Compound  Symmetry  System  Functional  Remark  Smallest-magnitude principal value of the ¹³C hyperfine tensor [MHz]  Intermediate-magnitude principal value of the ¹³C hyperfine tensor [MHz]  Largest-magnitude principal value of the ¹³C hyperfine tensor [MHz]  Core-polarization contribution to the ¹³C isotropic hyperfine coupling constant [MHz]
diamond (carbon)  -  Cl on a lattice site (Cl_C), charge 0, spin 3/2, about C2v symmetry, nucleus: C with 3 C at 1.47 to 1.51 Å and 1 Cl at 1.73 Å, 3.03 Å from the atom with the most spin, mean of 2 alike  DFT-HSE06  the ground state is unsure  34.5  35.4  69.8  -13.0
β-trisilicon tetranitride  P63/m  C dopant on a Si site adjacent to a C dopant on a Si site (C_Si–C_Si), charge -1, spin 1/2, about C1 symmetry, nucleus: C with 3 N at 1.45 to 1.47 Å, part of the defect and with the most spin  DFT-HSE06  this charge is never the stable one  183  183  404  -85.7
4H-SiC  P63mc  Co on Si's site, 4H polytype, charge -2, spin 3/2, on the hexagonal site of Si, about C3v symmetry, nucleus: C with 3 Si at 1.82 to 1.83 Å and 1 Co at 2.02 Å, 2.02 Å from the atom with the most spin, mean of 3 alike  DFT-HSE06  -  -2.43  -2.51  3.40  -1.30
monoclinic zirconium(IV) oxide  -  C at an interstitial site (C_i), charge +3, spin 1/2, about C1 symmetry, nucleus: C with 3 O at 1.35 to 1.39 Å and 3 Zr at 2.65 to 2.76 Å, part of the defect and with the most spin  DFT-HSE06  this charge is never the stable one  377  378  563  -60.8
α-quartz silicon(IV) oxide  P3221  C dopant on a Si site adjacent to a vacant O site (C_Si–Va_O), charge -1, spin 1/2, about C1 symmetry, nucleus: C with 2 O at 1.35 to 1.38 Å and 1 Si at 1.87 Å, part of the defect and with the most spin  DFT-HSE06  -  20.0  20.9  243  -87.6